Simulation summary

crystal; system; method; remark; bond strength (BDE, 0 K) [eV]
the gas-phase dissociation MgCpCl → MgCl + Cp; -; CCSD(T)//ωB97X-D3(BJ); not checked against measurements; 3.66
gas-phase dissociation ScCl3(PMe3) → ScCl3 + PMe3; -; r2SCAN-D4//ωB97X-D3(BJ); not checked against measurements; 1.60
the gas-phase dissociation MnCp(CO)2(NH3) → MnCp(CO)(NH3) + CO; -; ωB97M-V//ωB97X-D3(BJ); "not checked against measurements; the double hybrid and the other functionals disagree; a ground state's spin is unsure"; 1.39
gas-phase dissociation SeCl(NEt2) → Se(NEt2) + Cl; -; PBE0-D3(BJ)//ωB97X-D3(BJ); not checked against measurements; 2.57
the gas-phase dissociation AlCl2(StBu) → AlCl(StBu) + Cl; -; CCSD(T)//ωB97X-D3(BJ); not checked against measurements; 5.00
the gas-phase dissociation GaH2(hmds) → GaH2 + hmds; hmds: bis(trimethylsilyl)amido; r2SCAN-D4//ωB97X-D3(BJ); not checked against measurements; 3.87
gas-phase dissociation Hf(OMe)4(thf) → Hf(OMe)3(thf) + OCH3; thf: tetrahydrofuran; B2GP-PLYP-D3(BJ)//ωB97X-D3(BJ); not checked against measurements; 5.18
the gas-phase dissociation Pt(CO)2(CNMe) → Pt(CO)2 + CNMe; CNMe: methyl isocyanide; CCSD(T)//ωB97X-D3(BJ); not checked against measurements; 1.06
gas-phase dissociation W(O)Et4 → WEt4 + O; -; ωB97M-V//ωB97X-D3(BJ); not checked against measurements; 6.33
gas-phase dissociation AlMe2(OPh) → AlMe2 + OPh; -; CCSD(T)//ωB97X-D3(BJ); not checked against measurements; 4.48
gas-phase dissociation CoCp(CO)(OH2) → Co(CO)(OH2) + Cp; -; PBE0-D3(BJ)//ωB97X-D3(BJ); "not checked against measurements; a ground state's spin is unsure"; 3.04
reaction Ru(CO)₃(PH₃)(g) → Ru(CO)₃(g) + PH₃(g); -; CCSD(T)//ωB97X-D3(BJ); "not checked against measurements; some of this molecule's thresholds have a large triples correction"; 1.59